Computed values

In-doped wurtzite AlN with In on 8.33% of cation sites, (0001) film, +1% biaxial strain, one Al44In4N48 SQS; DFT (LDA) (remark: the same calculation in r2SCAN+rVV10 missed its lab check); ε∞ perpendicular to c 4.69; high-frequency dielectric constant parallel to the c axis 4.89
a free-standing (111) film of 5 cation layers cut from polar orthorhombic (Pca21) ZrO2, polar axis c, with 1 × (O replaced by 2 F) on each face per 46 Å² cell; r2SCAN on r2SCAN+rVV10 geometries (remark: not checked against measurements); energy of the uncleaved crystal above the bulk monoclinic phase (space group P21/c) 50.0 meV per cation
an isolated pair of neutral Zn and Cs atoms, lowest electronic state found, spin-unrestricted; scalar-relativistic r2SCAN; S² expectation value at an internuclear distance of 0.3 Å 0.75; S² expectation value at an internuclear distance of 0.35 Å 0.75; S² expectation value at an internuclear distance of 0.4 Å 0.75; S² expectation value at an internuclear distance of 0.45 Å 8.76; S² expectation value at an internuclear distance of 0.5 Å 3.75; S² expectation value at an internuclear distance of 0.6 Å 3.76
a-In–Ga–Zn–O with cation ratio In:Ga:Zn = 2:1:1, O atom (bonded to 2 In and 1 Ga; 3.38 Å from the defect) at interstitial H (charge -1; as H on metal; nearest metals In at 1.9 Å, In at 1.9 Å, In at 2.9 Å, Zn at 3.3 Å and Ga at 3.4 Å); DFT (r2SCAN) (remark: not checked against measurements; a learned potential made the glass; usually not the lowest form at this charge; without the cell's charged background, about 0.2 eV higher per unit of positive charge; with the core hole its sign may differ); initial-state O 1s core-level binding energy shift relative to the O average in the defect-free film -0.51 eV; initial-state chemical shift of the O 1s XPS binding energy from the same atom's defect-free value -0.40 eV